Calculated properties

crystal  system  theory  remark  mid-film ε⊥ (vs. bulk clamped to the film's in-plane lattice) [%]  average out-of-plane polar cation–anion displacement in the bulk [angstrom]
zero-bias junction of FE ZrO2(001) (Pca2_1) with Ti-terminated TiN(111) on both sides  8 cation planes thick, rock-salt TiN strained to fit the film, abrupt single-domain model, polarization counted from cubic fluorite, with 1/2 O removed and 1/2 N added for each outermost cation at its top interface, polarized toward the top interface  r2SCAN+rVV10  not checked against measurements  0.2  0.29
short-circuited metal-insulator-metal stack (metal: Pt(111), insulator: wurtzite Al0.67Sc0.33N(0001))  8 cation planes thick, ordered alloy with zigzag chains of the rarer cation, fcc Pt strained to fit the film, abrupt single-domain model, with 1 N removed and 1 O added for each outermost cation at its top interface, polarized toward the top interface  r2SCAN+rVV10  not checked against measurements  -1.3  0.50
shorted thin-film capacitor of wurtzite-structured Zn0.67Mg0.33O(0001) with Ni-terminated NiAl(001) as top and bottom electrodes  single-domain ordered alloy film of 8 cation planes, less abundant cation in zigzag chains, atomically sharp contacts to CsCl-type NiAl strained to the film  r2SCAN+rVV10  not checked against measurements  0.1  0.61
short-circuited capacitor of tetragonal P4mm BaTiO3 (001) between a SrO-terminated SrRuO3(001) bottom electrode and a SrO-terminated SrMoO3(001) top electrode  17 cation planes thick, ending in TiO2, cubic perovskite SrRuO3 and cubic perovskite SrMoO3 strained to fit the film, abrupt single-domain model, polarized away from the top interface, reached by spontaneous reversal from the opposite polarity  r2SCAN+rVV10  not checked against measurements  -0.3  0.14